[r²SCAN] trigonal YbSnTeO6 in P312: number of electrons in occupied 2p states per O atom = 4.8, normalized first moment of the occupied O 2p projected density of states about EF = -5.78 eV
[r2SCAN+rVV10] triclinic Cd(C2H6OS)2(SCN)2 in P-1: number of electrons in occupied 2p states per C atom = 3.0, centroid of the occupied C 2p PDOS (E_VBM = 0) = -4.75 eV, number of electrons in occupied 2p states per O atom = 4.9, centroid of the occupied O 2p PDOS (E_VBM = 0) = -3.01 eV, number of electrons in occupied 3p states per S atom = 3.5, centroid of the occupied S 3p PDOS (E_VBM = 0) = -2.89 eV
[r²SCAN] Ag3PO4 in Pmn21: number of electrons in occupied 4d states per Ag atom = 9.9, centroid of the occupied Ag 4d PDOS (E_VBM = 0) = -1.91 eV, number of electrons in occupied 3p states per P atom = 1.1, centroid of the occupied P 3p PDOS (E_VBM = 0) = -6.04 eV, number of electrons in occupied 2p states per O atom = 5.1, centroid of the occupied O 2p PDOS (E_VBM = 0) = -3.92 eV
[r²SCAN] rhodium sesquioxide(III): number of electrons in occupied 4d states per Rh atom = 7.3, centroid of the occupied Rh 4d PDOS (E_VBM = 0) = -2.63 eV, number of electrons in occupied 2p states per O atom = 4.8, centroid of the occupied O 2p PDOS (E_VBM = 0) = -5.30 eV